First-principles data

## cubic argentous oxide (No. 224), (111)-oriented surface, outermost layer O, subsurface 4 Ag
DFT-r2SCAN results
vertical relaxation of surface oxygen (negative towards the centre of the slab): -0.15 Å

## Sc2S (No. 129), (001)-oriented surface, outermost layer S, subsurface Sc
DFT-r2SCAN results
vertical relaxation of surface sulfur (negative towards the centre of the slab): 0.01 Å

## Te2Se (No. 160), (11-20)-oriented surface, outermost layer Te2Se, subsurface Te2Se
r2SCAN+rVV10 results
vertical relaxation of surface selenium (negative towards the centre of the slab): -0.09 Å

## YAgTe2 (No. 113), (101)-oriented surface, outermost layer Te, subsurface AgTe
r2SCAN+rVV10 results
vertical relaxation of surface tellurium (negative towards the centre of the slab): 0.05 Å

## DyP5 (No. 11), (10-1)-oriented surface, outermost layer 2 P, subsurface DyP2
DFT-r2SCAN results
vertical relaxation of surface phosphorus (negative towards the centre of the slab): -0.44 Å

## Ba3Ga2N4 (No. 52), (111)-oriented surface, outermost layer Ga, subsurface Ba
DFT-r2SCAN results
vertical relaxation of surface gallium (negative towards the centre of the slab): -0.45 Å

## BaSrTi2O6 (P4/mmm), (101) surface, ending in half a plane of BaO over TiO2
DFT-r2SCAN results
vertical relaxation of surface oxygen (negative towards the centre of the slab): -0.14 Å
vertical relaxation of surface barium (negative towards the centre of the slab): 0.11 Å

## ZrSe3 (Cmcm), (110) surface, ending in Se over Zr
r2SCAN+rVV10 results
vertical relaxation of surface selenium (negative towards the centre of the slab): 0.01 Å

## MoO3 (molybdic oxide) (No. 63), (110)-oriented surface, outermost layer O, subsurface Mo
DFT-r2SCAN results
vertical relaxation of surface oxygen (negative towards the centre of the slab): 0.10 Å

## NbSi (No. 63), (010)-oriented surface, outermost layer Si, subsurface Nb
DFT-r2SCAN results
vertical relaxation of surface silicon (negative towards the centre of the slab): 0.01 Å

## TiMo5Si2 (No. 115), (001)-oriented surface, outermost layer half a plane of Ti, subsurface Mo2Si
DFT-r2SCAN results
vertical relaxation of surface titanium (negative towards the centre of the slab): -0.06 Å

## Ba6Si2O (No. 14), (001)-oriented surface, outermost layer half a plane of O, subsurface 2 Ba
DFT-r2SCAN results
vertical relaxation of surface oxygen (negative towards the centre of the slab): -0.61 Å